Calculated properties

crystal; space group; case; theory; remark; result
tetragonal NaCoP; P4/nmm; -; DFT-r2SCAN; -; cell volume per atom 15.7 A^3/atom
TaTeSe; Cm; -; r²SCAN+D4; -; "weighted surface energy γ̄ (Wulff shape) 0.33 J/m2; dominant facet family's share of the equilibrium crystal shape (ECS) area 54 %; flatness of the Wulff polyhedron 2.66; elongation of the equilibrium morphology 1.25; sphericity Ψ of the equilibrium particle shape 0.75; formation energy of a 5 nm nanoparticle -0.608 eV atom⁻¹"
tetragonal TaNi5Te2; I4/mmm; -; r²SCAN+D4; -; total magnetic moment per atom 0.00 μB per atom
hexagonal Sc5Si3; P63/mcm; element: Si, rich: Si; DFT-r2SCAN; -; "surface formation energy of the most favourable termination of the easiest face at the Si-rich extreme 1.35 J/m2; share of Si in the easiest face as seen from above at the Si-rich limit 40 %"
hexagonal Re4RuC3; P-6m2; -; DFT-r2SCAN; -; formation enthalpy 0.08 eV atom⁻¹
rhombohedral Sc2ZrRe5; R-3m; (02-21) face; DFT-r2SCAN; -; E_vac − EF 3.07 eV
rhombohedral AgSnBr3; R3c; -; r²SCAN+rVV10; -; formation enthalpy -0.64 eV atom⁻¹
orthorhombic BaLaRhPd; Pmmn; -; r²SCAN+rVV10; -; "volumetric mass density 7.59 g/cm³; cohesive energy 4.80 eV atom⁻¹; density of states at the Fermi level 0.235 per eV per atom"
Ba2ScMoO6; I4/mmm; -; r²SCAN+U; -; bulk modulus B 159 GPa
monoclinic PbGaF7; C2/m; -; r²SCAN+rVV10; -; "volumetric mass density 6.45 g/cm³; decomposition energy ΔEd (compound minus competing phases) 24 meV atom⁻¹; cohesive energy 3.83 eV atom⁻¹"
rhombohedral GeSb2Se4; R3m; -; r²SCAN+D4; -; formation enthalpy -0.23 eV atom⁻¹
trigonal BeHfN2; P3m1; -; a search for surface states (r²SCAN); -; calculated band gap of the surface at the semilocal level 2.31 eV
rhombohedral Ta2VSnC2S2; R-3m; -; DFT-r2SCAN; -; formation enthalpy -0.68 eV atom⁻¹
trigonal CaPbMgTe3; P3m1; (01-11) face; DFT-r2SCAN; -; surface energy σ 0.34 J/m2
Cu2WTe4; I-42m; -; DFT-HSE06; -; "calculated minimum direct band gap 1.38 eV; calculated electronic band gap Eg with SOC included 1.04 eV"
monoclinic Mo3(OH)I5; C2/c; -; DFT-r2SCAN; -; bulk modulus B 9 GPa
orthorhombic LaAgO3; Pbcm; -; DFT-r2SCAN; -; bulk modulus B 113 GPa
rhombohedral Hf2NiAl3; R-3m; -; DFT-PBEsol; -; "volumetric mass density 8.65 g/cm³; decomposition energy ΔEd (compound minus competing phases) 19 meV atom⁻¹; density of states at the Fermi level 0.77 per eV per atom"
triclinic GdAgHg6Cd4Te4Se8; P1; -; r²SCAN+rVV10; -; "volumetric mass density 6.84 g/cm³; decomposition energy ΔEd (compound minus competing phases) 100 meV atom⁻¹; cohesive energy 2.49 eV atom⁻¹"
rhombohedral LaZn3As3; R-3; -; DFT-r2SCAN; -; "volumetric mass density 5.85 g/cm³; decomposition energy ΔEd (compound minus competing phases) -40 meV atom⁻¹; cohesive energy 3.14 eV atom⁻¹"
tetragonal NiPt3; P4/mmm; -; DFT-r2SCAN; -; "max. atomic moment 1.10 μ_B; magnetisation μ0M 0.41 T; modulus of the electron spin polarization P(EF) 36 %; energetic preference for ferromagnetism over the lowest-lying alternative ordering 21 meV per magnetic atom"
CsAgZrSe2S; Cmcm; -; DFT-r2SCAN; -; "volumetric mass density 5.28 g/cm³; decomposition energy ΔEd (compound minus competing phases) 46 meV atom⁻¹; cohesive energy 4.16 eV atom⁻¹"
monoclinic Ti3VO6; Pc; -; DFT-r2SCAN; the magnetic order is undecided; total magnetic moment per atom 0.10 μB per atom
tetragonal Ac2AsSe; P4/mmm; -; DFT-r2SCAN; -; "specific surface energy of the easiest face in its most favourable termination 0.51 J/m2; Φ (lowest-energy face, lowest-energy termination) 1.98 eV"